- perovskite BaTiO3 with 3 Ca for Ba in 8 formula units, one quasi-random cell, stress-free, space group Pmm2, pseudocubic axes a ≤ b ≤ c, single domain at 0 K and fixed strain: r²SCAN+rVV10 with PBEsol's Born charges and ε∞ (remark: this method missed its lab check; the perovskite cell's tilts and polarity may come from its cation order; the cell is polar, so this may be a frozen ferroelectric's response) effective k value along a over ±1 MV/cm 144, dielectric polarisation induced along a by a 1 MV cm⁻¹ field 12.65 μC/cm², energy storage density at 1 MV/cm along the a axis 5.44 J/cm³
- anatase TiO2 with 4 Zr for Ti in 8 formula units, one quasi-random cell, stress-free, space group P21, the ideal anatase cell's axes a ≤ b, single domain at 0 K and fixed strain: r²SCAN+rVV10 with PBEsol's Born charges and ε∞ (remark: this method missed its lab check; functionals disagree on how polar it is; seems to include a switch that may be irreversible; the cell is polar, so this may be a frozen ferroelectric's response) differential permittivity along b averaged over fields from −1 to +1 MV/cm 86.6, ΔPb at 1 MV/cm (stiffer polarity) 3.33 μC/cm², stored energy density at 1 MV/cm along the b axis for the stiffer field polarity 1.57 J/cm³, change in polarization on applying 1 MV/cm along the softer of the ±b directions 11.82 μC/cm², stored energy density at 1 MV/cm along the b axis for the softer field polarity 2.52 J/cm³
- Ti-site-substituted SrTiO3 in the perovskite structure (1 Zr per 4 f.u.), (111) film clamped to the lattice of SrRuO3, space group P1, pseudocubic axes a ≤ b ≤ c, single domain at 0 K and fixed strain: r²SCAN+rVV10 with PBEsol's Born charges and ε∞ (remark: this method missed its lab check; for one orientation of the dopants; seems to include a switch that may be irreversible; the cell is polar, so this may be a frozen ferroelectric's response; omits the quantum motion that keeps real SrTiO3 non-polar) relative permittivity normal to the film between −1 and +1 MV/cm 153, change in out-of-plane polarization from 0 to 1 MV/cm, for the stiffer sign of the field 10.10 μC/cm², volumetric energy storage density (ESD) at 1 MV/cm across the film thickness in the stiffer bias polarity 4.24 J/cm³
- anatase TiO2 with 2 Al for Ti and 1 O vacancy in 16 formula units, one quasi-random cell, stress-free, space group P1, the ideal anatase cell's axes a ≤ b, single domain at 0 K and fixed strain: PBEsol (remark: the same calculation in r2SCAN+rVV10 missed its lab check) differential permittivity along b averaged over fields from −1 to +1 MV/cm 45.6, ΔPb at 1 MV/cm (stiffer polarity) 3.93 μC/cm², stored energy density at 1 MV/cm along the b axis for the stiffer field polarity 1.95 J/cm³, change in polarization on applying 1 MV/cm along the softer of the ±b directions 3.96 μC/cm², stored energy density at 1 MV/cm along the b axis for the softer field polarity 1.98 J/cm³
- rutile (100) TiO2/SiO2 SL, single-domain P2/m phase at 0 K, repeating sequence of 5 and 1 cation layers, strain clamped at the stress-free state, undistorted rutile axes: PBEsol (remark: the same calculation in r2SCAN+rVV10 missed its lab check; undoped rutile TiO2 comes out much too soft) εr (E ⊥ layers, between ±1 MV/cm) 67.5, P(1 MV/cm) − P(0) normal to the layers 5.88 μC/cm², energy-storage density W at E = 1 MV/cm (E ⊥ layers) 2.93 J/cm³
- rock-salt MgO supercell with 4 of its 16 Mg atoms replaced by Be, one quasi-random cell, (001) film at 0% biaxial strain, space group P1, pseudocubic axes a ≤ b, single domain at 0 K and fixed strain: LDA (remark: not checked against measurements; r2SCAN+rVV10 misses the rise in permittivity seen in real (Be,Mg)O films) relative permittivity normal to the film between −1 and +1 MV/cm 9.98, change in out-of-plane polarization from 0 to 1 MV/cm, for the stiffer sign of the field 0.79 μC/cm², volumetric energy storage density (ESD) at 1 MV/cm across the film thickness in the stiffer bias polarity 0.40 J/cm³
- a (100) superlattice of rutile TiO2 and SiO2, 7 and 1 cation planes in turn, stress-free, space group P2/m, the ideal rutile cell's axes, single domain at 0 K and fixed strain: LDA (remark: the same calculation in r2SCAN+rVV10 missed its lab check; undoped rutile TiO2 comes out much too soft) εr (E ⊥ layers, between ±1 MV/cm) 68.1, P(1 MV/cm) − P(0) normal to the layers 5.94 μC/cm², energy-storage density W at E = 1 MV/cm (E ⊥ layers) 2.95 J/cm³
- perovskite phase of LaScO3, epitaxial (001) film at +2% misfit strain, P21/m symmetry, apc ≤ bpc, single-domain state at 0 K, strain held fixed: r²SCAN+rVV10 with PBEsol's Born charges and ε∞ (remark: not checked against measurements) relative permittivity normal to the film between −1 and +1 MV/cm 28.2, induced polarization along the film normal at E = 1 MV/cm 2.41 μC/cm², out-of-plane energy storage density at 1 MV/cm 1.20 J/cm³
- 4-formula-unit perovskite SrTiO3 cell containing 1 Ca in place of Ti and 1 vacant O site, minimum-energy arrangement among those tried, cell and ions relaxed to zero stress, Cm, pseudocubic directions a ≤ b ≤ c, single-domain state, fixed cell, 0 K: r²SCAN+rVV10 with PBEsol's Born charges and ε∞ (remark: this method missed its lab check; the perovskite cell is partly reconstructed; the cell is polar, so this may be a frozen ferroelectric's response; omits the quantum motion that keeps real SrTiO3 non-polar) differential permittivity along b averaged over fields from −1 to +1 MV/cm 50.5, ΔPb at 1 MV/cm (stiffer polarity) 4.19 μC/cm², stored energy density at 1 MV/cm along the b axis for the stiffer field polarity 2.03 J/cm³, change in polarization on applying 1 MV/cm along the softer of the ±b directions 4.57 μC/cm², stored energy density at 1 MV/cm along the b axis for the softer field polarity 2.26 J/cm³
- Ti-site-substituted CaTiO3 in the perovskite structure (3 Sn per 8 f.u.), single quasirandom supercell, lattice fixed at its zero-stress parameters, P1 symmetry, a ≤ b ≤ c in pseudocubic notation, single-domain state at 0 K: r²SCAN+rVV10 with PBEsol's Born charges and ε∞ (remark: this method missed its lab check; seems to include a switch that may be irreversible; the cell is polar, so this may be a frozen ferroelectric's response; r2SCAN+rVV10 overestimates undoped CaTiO3's permittivity) differential permittivity along b averaged over fields from −1 to +1 MV/cm 127, ΔPb at 1 MV/cm (stiffer polarity) 7.57 μC/cm², stored energy density at 1 MV/cm along the b axis for the stiffer field polarity 2.88 J/cm³, change in polarization on applying 1 MV/cm along the softer of the ±b directions 14.69 μC/cm², stored energy density at 1 MV/cm along the b axis for the softer field polarity 4.20 J/cm³
- SrTiO3 (perovskite, 4 f.u. cell, 1 La in place of Sr, 1 Al in place of Ti), most stable ordering in the search, (001) layer under 0% equibiaxial strain, P1 phase, a ≤ b along the pseudocubic axes, evaluated for one domain at constant strain and 0 K: LDA (remark: the same calculation in r2SCAN+rVV10 missed its lab check; for one orientation of the dopants; the cell is polar, so this may be a frozen ferroelectric's response; omits the quantum motion that keeps real SrTiO3 non-polar) relative permittivity normal to the film between −1 and +1 MV/cm 53.8, change in out-of-plane polarization from 0 to 1 MV/cm, for the stiffer sign of the field 4.61 μC/cm², volumetric energy storage density (ESD) at 1 MV/cm across the film thickness in the stiffer bias polarity 2.28 J/cm³
- perovskite phase of NdInO3, Pnma cell relaxed at zero pressure then held fixed, pseudocubic frame with a ≤ b ≤ c, single-domain state at 0 K: LDA (remark: not checked against measurements) effective k value along a over ±1 MV/cm 23.8, dielectric polarisation induced along a by a 1 MV cm⁻¹ field 2.02 μC/cm², energy storage density at 1 MV/cm along the a axis 1.00 J/cm³
- perovskite phase of SrTiO3, (111) film clamped to the lattice of LaNiO3, space group C2/m, pseudocubic axes a ≤ b ≤ c, single domain at 0 K and fixed strain: PBEsol (remark: the same calculation in r2SCAN+rVV10 missed its lab check; omits the quantum motion that keeps real SrTiO3 non-polar) relative permittivity normal to the film between −1 and +1 MV/cm 240, induced polarization along the film normal at E = 1 MV/cm 21.20 μC/cm², out-of-plane energy storage density at 1 MV/cm 7.52 J/cm³
- Hf-doped rutile TiO2 (1 Hf replacing Ti in 8 formula units), stress-free, space group C2/m, the ideal rutile cell's axes a ≤ b, single domain at 0 K and fixed strain: PBEsol (remark: the same calculation in r2SCAN+rVV10 missed its lab check; undoped rutile TiO2 comes out much too soft) effective dielectric constant along the c axis over a ±1 MV/cm field range 251, induced polarization along c at 1 MV/cm 22.13 μC/cm², energy-storage density W at E = 1 MV/cm (E ∥ c) 9.90 J/cm³
- (Sc, Ta) co-doped rutile TiO2 with 2 Sc and 2 Ta on Ti sites in 8 formula units, lowest arrangement found, stress-free, space group Imma, the ideal rutile cell's axes a ≤ b, single domain at 0 K and fixed strain: LDA (remark: the same calculation in r2SCAN+rVV10 missed its lab check; functionals disagree on whether it's polar; undoped rutile TiO2 comes out much too soft) effective dielectric constant along the c axis over a ±1 MV/cm field range 225, induced polarization along c at 1 MV/cm 19.81 μC/cm², energy-storage density W at E = 1 MV/cm (E ∥ c) 7.72 J/cm³
- perovskite phase of LaAlO3, epitaxial (001) film at -2% misfit strain, I4/mcm symmetry, apc ≤ bpc, single-domain state at 0 K, strain held fixed: PBEsol (remark: not checked against measurements) relative permittivity normal to the film between −1 and +1 MV/cm 28.5, induced polarization along the film normal at E = 1 MV/cm 2.44 μC/cm², out-of-plane energy storage density at 1 MV/cm 1.22 J/cm³
- (Al, Ta) co-doped rutile TiO2 with 1 Al and 1 Ta on Ti sites in 8 formula units, coherent (101) epitaxy on SnO2, most stable of the configurations tested, P1, ideal rutile setting, single-domain state at 0 K, strain held fixed: r²SCAN+rVV10 with PBEsol's Born charges and ε∞ (remark: this method missed its lab check; for one orientation of the dopants; the cell is polar, so this may be a frozen ferroelectric's response; undoped rutile TiO2 comes out much too soft) relative permittivity normal to the film between −1 and +1 MV/cm 96.2, change in out-of-plane polarization from 0 to 1 MV/cm, for the stiffer sign of the field 6.82 μC/cm², volumetric energy storage density (ESD) at 1 MV/cm across the film thickness in the stiffer bias polarity 3.21 J/cm³
- Ruddlesden–Popper (RP) compound Ca4Hf3O10, stress-free, space group P21/c, the ideal Ruddlesden-Popper cell's axes a ≤ b, single domain at 0 K and fixed strain: LDA (remark: not checked against measurements; the Ruddlesden-Popper cell can't hold tilts that may lower it) differential permittivity along b averaged over fields from −1 to +1 MV/cm 22.0, induced dipole moment per unit volume along b in a 1 MV/cm field 1.86 μC/cm², volumetric capacitive energy density at 1 MV cm⁻¹ along b 0.93 J/cm³
- CaTiO3 (perovskite, 8 f.u. cell, 3 La in place of Ca, 3 Al in place of Ti), single quasirandom supercell, lattice fixed at its zero-stress parameters, P1 symmetry, a ≤ b ≤ c in pseudocubic notation, single-domain state at 0 K: LDA (remark: the same calculation in r2SCAN+rVV10 missed its lab check; the perovskite cell's tilts and polarity may come from its cation order; the cell is polar, so this may be a frozen ferroelectric's response; r2SCAN+rVV10 overestimates undoped CaTiO3's permittivity) effective k value along a over ±1 MV/cm 58.3, change in a-axis polarization from 0 to 1 MV/cm for the field polarity with the smaller response 5.06 μC/cm², energy stored per unit volume at 1 MV/cm along a, in the less easily polarised sense 2.48 J/cm³, induced polarization along the a axis at 1 MV/cm for the softer field polarity 5.10 μC/cm², stored energy density at 1 MV/cm along a (softer field polarity) 2.49 J/cm³
- a (101) superlattice of rutile TiO2 and GeO2, 2 and 1 cation planes in turn, stress-free, space group P21/c, the ideal rutile cell's axes, single domain at 0 K and fixed strain: PBEsol (remark: the same calculation in r2SCAN+rVV10 missed its lab check; undoped rutile TiO2 comes out much too soft) εr (E ⊥ layers, between ±1 MV/cm) 37.5, P(1 MV/cm) − P(0) normal to the layers 3.23 μC/cm², energy-storage density W at E = 1 MV/cm (E ⊥ layers) 1.61 J/cm³
- a (100) superlattice of rutile TiO2 and GeO2, 7 and 1 cation planes in turn, stress-free, space group P2/m, the ideal rutile cell's axes, single domain at 0 K and fixed strain: r²SCAN+rVV10 with PBEsol's Born charges and ε∞ (remark: this method missed its lab check; undoped rutile TiO2 comes out much too soft) εr (E ⊥ layers, between ±1 MV/cm) 82.9, P(1 MV/cm) − P(0) normal to the layers 7.26 μC/cm², energy-storage density W at E = 1 MV/cm (E ⊥ layers) 3.63 J/cm³
- anatase-phase TiO2 doped with 1 Ti-site and 1 interstitial Be per 16-formula-unit cell, lowest-energy configuration in the search, zero-stress geometry, symmetry P1, a ≤ b along the parent anatase axes, single-domain crystal at constant strain, 0 K: PBEsol (remark: the same calculation in r2SCAN+rVV10 missed its lab check; the cell is polar, so this may be a frozen ferroelectric's response) differential permittivity along b averaged over fields from −1 to +1 MV/cm 58.0, ΔPb at 1 MV/cm (stiffer polarity) 4.91 μC/cm², stored energy density at 1 MV/cm along the b axis for the stiffer field polarity 2.42 J/cm³, change in polarization on applying 1 MV/cm along the softer of the ±b directions 5.17 μC/cm², stored energy density at 1 MV/cm along the b axis for the softer field polarity 2.60 J/cm³
- perovskite SrTiO3 with 1 Zn for Ti and 2 Ta for Ti in 4 formula units, lowest arrangement found, stress-free, space group P1, pseudocubic axes a ≤ b ≤ c, single domain at 0 K and fixed strain: r²SCAN+rVV10 with PBEsol's Born charges and ε∞ (remark: this method missed its lab check; functionals disagree on whether it's polar; the cell is polar, so this may be a frozen ferroelectric's response; omits the quantum motion that keeps real SrTiO3 non-polar) differential permittivity along b averaged over fields from −1 to +1 MV/cm 117, ΔPb at 1 MV/cm (stiffer polarity) 10.06 μC/cm², stored energy density at 1 MV/cm along the b axis for the stiffer field polarity 3.69 J/cm³, change in polarization on applying 1 MV/cm along the softer of the ±b directions 10.53 μC/cm², stored energy density at 1 MV/cm along the b axis for the softer field polarity 3.75 J/cm³
- perovskite TbScO3, stress-free, space group Pnma, pseudocubic axes a ≤ b ≤ c, single domain at 0 K and fixed strain: LDA (remark: not checked against measurements) effective k value along a over ±1 MV/cm 27.0, dielectric polarisation induced along a by a 1 MV cm⁻¹ field 2.31 μC/cm², energy storage density at 1 MV/cm along the a axis 1.15 J/cm³
- perovskite phase of SrTiO3, film orientation: (111), biaxial strain: -3%, SG: C2/m, axes: pseudocubic a ≤ b ≤ c, T: 0 K, single domain, constant strain: r²SCAN+rVV10 with PBEsol's Born charges and ε∞ (remark: this method missed its lab check; omits the quantum motion that keeps real SrTiO3 non-polar) relative permittivity normal to the film between −1 and +1 MV/cm 203, induced polarization along the film normal at E = 1 MV/cm 17.88 μC/cm², out-of-plane energy storage density at 1 MV/cm 7.39 J/cm³
- rock-salt MgO supercell with 4 of its 16 Mg atoms replaced by Be, one quasi-random cell, (111) film clamped to the lattice of TiN, space group P1, pseudocubic axes a ≤ b ≤ c, single domain at 0 K and fixed strain: r²SCAN+rVV10 with PBEsol's Born charges and ε∞ (remark: not checked against measurements; for one orientation of the dopants; r2SCAN+rVV10 misses the rise in permittivity seen in real (Be,Mg)O films) relative permittivity normal to the film between −1 and +1 MV/cm 9.51, induced polarization along the film normal at E = 1 MV/cm 0.75 μC/cm², out-of-plane energy storage density at 1 MV/cm 0.38 J/cm³
- anatase TiO2 with 2 Bi for Ti and 1 O vacancy in 8 formula units, lowest arrangement found, stress-free, space group P-1, the ideal anatase cell's axes a ≤ b, single domain at 0 K and fixed strain: r²SCAN+rVV10 with PBEsol's Born charges and ε∞ (remark: this method missed its lab check; the anatase cell is probably only metastable) differential permittivity along b averaged over fields from −1 to +1 MV/cm 34.5, induced dipole moment per unit volume along b in a 1 MV/cm field 2.97 μC/cm², volumetric capacitive energy density at 1 MV cm⁻¹ along b 1.49 J/cm³
- rutile TiO2, (111) film at -1% biaxial strain, space group C2/m, the ideal rutile cell's axes a ≤ b, single domain at 0 K and fixed strain: r²SCAN+rVV10 with PBEsol's Born charges and ε∞ (remark: this method missed its lab check; undoped rutile TiO2 comes out much too soft) relative permittivity normal to the film between −1 and +1 MV/cm 247, induced polarization along the film normal at E = 1 MV/cm 21.76 μC/cm², out-of-plane energy storage density at 1 MV/cm 8.97 J/cm³
- rutile (001) TiO2/GeO2 SL, 3 and 1 cation planes in turn, stress-free, space group Amm2, the ideal rutile cell's axes a ≤ b, single domain at 0 K and fixed strain: PBEsol (remark: the same calculation in r2SCAN+rVV10 missed its lab check; the cell is polar, so this may be a frozen ferroelectric's response; undoped rutile TiO2 comes out much too soft) εr (E ⊥ layers, between ±1 MV/cm) 122, P(1 MV/cm) − P(0) normal to the layers 10.69 μC/cm², energy-storage density W at E = 1 MV/cm (E ⊥ layers) 5.05 J/cm³
- perovskite SrTiO3 with 4 Ba for Sr in 8 formula units, one quasi-random cell, (001) film at -2% biaxial strain, space group P42mc, pseudocubic axes a ≤ b, single domain at 0 K and fixed strain: LDA (remark: the same calculation in r2SCAN+rVV10 missed its lab check; for one orientation of the dopants; the cell is polar, so this may be a frozen ferroelectric's response; omits the quantum motion that keeps real SrTiO3 non-polar) relative permittivity normal to the film between −1 and +1 MV/cm 35.5, change in out-of-plane polarization from 0 to 1 MV/cm, for the stiffer sign of the field 2.87 μC/cm², volumetric energy storage density (ESD) at 1 MV/cm across the film thickness in the stiffer bias polarity 1.41 J/cm³
- Sr-site-substituted SrTiO3 in the perovskite structure (1 Cd per 4 f.u.), stress-free, space group Cm, pseudocubic axes a ≤ b ≤ c, single domain at 0 K and fixed strain: r²SCAN+rVV10 with PBEsol's Born charges and ε∞ (remark: this method missed its lab check; functionals disagree on how polar it is; the cell is polar, so this may be a frozen ferroelectric's response; omits the quantum motion that keeps real SrTiO3 non-polar) effective k value along a over ±1 MV/cm 225, dielectric polarisation induced along a by a 1 MV cm⁻¹ field 19.81 μC/cm², energy storage density at 1 MV/cm along the a axis 5.60 J/cm³
- anatase TiO2 with 2 Y for Ti and 1 O vacancy in 8 formula units, lowest arrangement found, stress-free, space group P1, the ideal anatase cell's axes a ≤ b, single domain at 0 K and fixed strain: PBEsol (remark: the same calculation in r2SCAN+rVV10 missed its lab check; the anatase cell is probably only metastable; the anatase cell is partly reconstructed) differential permittivity along b averaged over fields from −1 to +1 MV/cm 24.8, ΔPb at 1 MV/cm (stiffer polarity) 1.94 μC/cm², stored energy density at 1 MV/cm along the b axis for the stiffer field polarity 0.95 J/cm³, change in polarization on applying 1 MV/cm along the softer of the ±b directions 2.28 μC/cm², stored energy density at 1 MV/cm along the b axis for the softer field polarity 1.19 J/cm³